Task: estimate the r2SCAN result for the (010) surface of Cd1 Cu2 Ge1 S3 Te1 [Cm] (remark: on (010), next to Cd, Cu and S).
Answer: r²SCAN co-adsorption energy of adjacent H2 fragments -0.03 eV

Q: What does r2SCAN give for the (130) surface of Al1 N2 Zr4 [Cmcm] (remark: on (130), next to Al and Zr)?
A: The r²SCAN co-adsorption energy of adjacent H2 fragments is -2.14 eV.

Task: estimate the r2SCAN result for the (102) surface of chalcopyrite MgSiAs2 (remark: on (102), next to As and Si).
Answer: r²SCAN co-adsorption energy of adjacent H2 fragments -1.08 eV

Task: estimate the r2SCAN result for the (131) surface of O6 Sr5 Y1 [C2/m] (remark: on (131), next to O and Sr).
Answer: r²SCAN co-adsorption energy of adjacent H2 fragments 0.48 eV and r2SCAN TS energy for H2 dissociation relative to the gas-phase molecule and clean surface 0.51 eV

Task: estimate the r2SCAN result for the (0001) surface of In1 N3 Y4 [P63/mmc] (remark: on the Y side of (0001), next to Y).
Answer: r²SCAN co-adsorption energy of adjacent H2 fragments -2.48 eV

Q: What does r2SCAN give for the (010) surface of Cu2ZnSiSe3S [Cm] (remark: on (010), next to Cu, Se and Zn)?
A: The r²SCAN co-adsorption energy of adjacent H2 fragments is 0.06 eV.

Q: What does r2SCAN give for the (0001) surface of Ce1 Cu1 Ge1 H1 [P-3m1] (remark: on the Cu side of (0001), next to Cu and Ge)?
A: The r²SCAN co-adsorption energy of adjacent H2 fragments is -0.36 eV.

Q: What does r2SCAN give for the (001) surface of B2 C2 Y1 [P4/mbm] (remark: on (001), next to Y)?
A: The r²SCAN co-adsorption energy of adjacent H2 fragments is -2.95 eV.

Task: estimate the r2SCAN result for the (10-1) surface of Ga2 O1 Y4 [P21/m] (remark: on (10−1), next to Ga and Y).
Answer: r²SCAN co-adsorption energy of adjacent H2 fragments -1.55 eV

Q: What does r2SCAN give for the (010) surface of Mg2 Ni1 Sc1 [Cmcm] (remark: on (010), next to Mg and Sc)?
A: The r²SCAN co-adsorption energy of adjacent H2 fragments is -1.74 eV.

Task: estimate the r2SCAN result for the (010) surface of Mg3Au6Zn [P21/m] (remark: on (010), next to Au).
Answer: r²SCAN co-adsorption energy of adjacent H2 fragments 0.11 eV

Task: estimate the r2SCAN result for the (10-10) surface of Ti4SiN3 [P63/mmc] (remark: on (10−10), next to Si and Ti).
Answer: r²SCAN co-adsorption energy of adjacent H2 fragments 0.02 eV

Task: estimate the r2SCAN result for the (001) surface of ScMgGa2 [Amm2] (remark: on the Sc side of (001), next to Ga and Sc).
Answer: r²SCAN co-adsorption energy of adjacent H2 fragments -0.08 eV

Q: What does r2SCAN give for the (010) surface of N1 Sc6 Zr2 [C2/c] (remark: on (010), next to Sc and Zr)?
A: The r²SCAN co-adsorption energy of adjacent H2 fragments is -2.02 eV.

Task: estimate the r2SCAN result for the (110) surface of Ag2 Cd1 Ge1 Te4 [I-4] (remark: on (110), next to Ag, Cd and Te).
Answer: r²SCAN co-adsorption energy of adjacent H2 fragments 0.39 eV

Task: estimate the r2SCAN result for the (0001) surface of C2 Rh1 Ti3 [P63/mmc] (remark: on the Rh side of (0001), next to Rh).
Answer: r²SCAN co-adsorption energy of adjacent H2 fragments -1.14 eV

Q: What does r2SCAN give for the (131) surface of Ca1 O6 Sr5 [C2/m] (remark: on (131), next to O and Sr)?
A: The r²SCAN co-adsorption energy of adjacent H2 fragments is -0.10 eV.

Q: What does r2SCAN give for the (11-21) surface of B6 Ta1 Zr2 [P6/mmm] (remark: on (11−21), next to B, Ta and Zr)?
A: The r²SCAN co-adsorption energy of adjacent H2 fragments is -0.65 eV.

Task: estimate the r2SCAN result for the (100) surface of Fe7 Ga1 [I4/mmm] (remark: on (100), next to Fe).
Answer: r²SCAN co-adsorption energy of adjacent H2 fragments -1.60 eV

Task: estimate the r2SCAN result for the (311) surface of ordered Hf0.5Zr0.5Mo2 [F-43m] (remark: on the first side of (311), next to Hf, Mo and Zr).
Answer: r²SCAN co-adsorption energy of adjacent H2 fragments -1.82 eV

Q: What does r2SCAN give for the (110) surface of Ag1 Cu1 Si1 Te4 Zn1 [I-4] (remark: on (110), next to Cu, Te and Zn)?
A: The r²SCAN co-adsorption energy of adjacent H2 fragments is 0.11 eV.

Q: What does r2SCAN give for the (100) surface of Bi2 Ge2 Zr5 [Cmce] (remark: on (100), next to Zr)?
A: The r²SCAN co-adsorption energy of adjacent H2 fragments is -1.64 eV.

Q: What does r2SCAN give for the (110) surface of Co1 Ga1 Mn1 [I4mm] (remark: on (110), next to Co and Mn)?
A: The r²SCAN co-adsorption energy of adjacent H2 fragments is -0.74 eV.

Q: What does r2SCAN give for the (100) surface of ordered Ge0.125Si0.875 [P-43m] (remark: on (100), next to Si)?
A: The r²SCAN co-adsorption energy of adjacent H2 fragments is -2.04 eV.

Q: What does r2SCAN give for the (110) surface of chalcopyrite BeGeAs2 (remark: on (110), next to As and Ge)?
A: The r²SCAN co-adsorption energy of adjacent H2 fragments is -1.04 eV.

Task: estimate the r2SCAN result for the (11-1) surface of Cs3 Te3 Ti1 [C2/m] (remark: on (11−1), next to Cs and Ti).
Answer: r²SCAN co-adsorption energy of adjacent H2 fragments 0.26 eV

Q: What does r2SCAN give for the (10-10) surface of N3 Sc4 Sn1 [P63/mmc] (remark: on (10−10), next to Sc)?
A: The r²SCAN co-adsorption energy of adjacent H2 fragments is -0.04 eV.

Task: estimate the r2SCAN result for the (101) surface of Be12 W1 [I4/mmm] (remark: on the first side of (101), next to Be and W).
Answer: r²SCAN co-adsorption energy of adjacent H2 fragments -1.31 eV

Task: estimate the r2SCAN result for the (110) surface of Nb5 Te4 [I4/m] (remark: on (110), next to Nb).
Answer: r²SCAN co-adsorption energy of adjacent H2 fragments 0.54 eV

Task: estimate the r2SCAN result for the (011) surface of Au1 In1 Ni1 [Imma] (remark: on (011), next to Au and Ni).
Answer: r²SCAN co-adsorption energy of adjacent H2 fragments -0.89 eV

Task: estimate the r2SCAN result for the (010) surface of Al2 Mg1 N4 Si1 [Pmn21] (remark: on (010), next to Mg and N).
Answer: r²SCAN co-adsorption energy of adjacent H2 fragments -0.90 eV

Task: estimate the r2SCAN result for the (100) surface of Pb5TeO8 [P21/c] (remark: on (100), next to O and Pb).
Answer: r²SCAN co-adsorption energy of adjacent H2 fragments 0.07 eV